First-principles data

Formula  Case  Theory  Remark  Al 2p BE (vs. E_F, calibrated to one measured line) [eV]
TiN(111)/orthorhombic Hf₀.₅Zr₀.₅O₂/TiN(111) stack  added Al atom (bonded to 3 O at 1.83 to 1.92 Å and 1 Ti at 2.88 Å; 2.8 Å into the orthorhombic Hf0.5Zr0.5O2 from the electrode's outer plane that the polarization points towards) at Al on Zr's site (2.8 Å into the orthorhombic Hf0.5Zr0.5O2 from the electrode's outer plane that the polarization points towards) in a stack  LAK ΔSCF on r2SCAN geometries  atoms' shifts narrowly missed their lab check; one small model of the interface; the stack's own moments are left out; the oxide's binding energies are probably too high  74.51